First-principles data

HSE predicts that the complex formed by a Si-for-Hf substitution and a Si-for-Hf substitution (Si$_{Hf}$–Si$_{Hf}$) in ferroelectric orthorhombic HfO$_2$ (charge +1, spin 1/2, about C1 symmetry, nucleus: Si with 4 O at 1.64 to 1.67 Å, part of the defect, 2.84 Å from the atom with the most spin) (remark: a lower, rearranged state exists; the electron may be partly the host's own; the isotropic part lacks core polarization) has an isotropic HFCC of ²⁹Si of 3.27 MHz and an axial component b of the ²⁹Si hyperfine tensor (A∥ = a + 2b) of -0.34 MHz.
r2SCAN+rVV10 predicts that the etch step (*O)2Si(OH)2 + H2O(g) + H2O(g) → (*O)Si(OH)3 + *OH + H2O(g) (H2O breaking the Si-O back bond, with a second H2O as the proton's relay; once the site has reacted with 1 H2O) on α-cristobalite SiO2(101) with 4.9 NH2 per nm² (1.63 nm² cell) (remark: this method missed its lab check on barriers; a higher saddle may lie on the way; a lower path may exist; the surface is metastable, as it has a lower form) has an E$_a$ (from the adsorbed state) of 1.01 eV, an E(TS) − E(separated reactants) of -0.21 eV and a reverse activation energy relative to the adsorbed products of 0.50 eV.
r2SCAN+rVV10 predicts that EtSH adsorbed on bare amorphous Al2O3 (intact molecule, surface coverage 0.90 nm^-2) (remark: one small patch, and a learned potential made the glass; at best metastable, as a reacted form is lower in r2SCAN+rVV10) has a substrate deformation energy E$_{def}$,sub of 0.28 eV, a molecular deformation energy on adsorption of 0.06 eV, an interaction energy of the strained adsorbate and surface in the distortion/interaction analysis of -1.56 eV and an adsorption energy contribution from nonlocal vdW correlation of -0.23 eV.
DLPNO-CCSD(T)/CBS//B3LYP-D4 plus ωB97M-V/SMD solvation gives the aqueous cleavage of the Si-Si bond of SiF3-SiH2PH2 (a cluster model of phosphorus-doped silicon) by HF (3 additional explicit water molecules, 1 M etchant, associative mechanism) (remark: this method missed its lab check) a free energy of activation ΔG$_{act}$ (25 °C, max. rise from reactants or any prior minimum) of 119.8 kJ/mol and a log10 of the per-bond transition state theory rate in s⁻¹ at 25 °C in 1 M etchant of -8.2.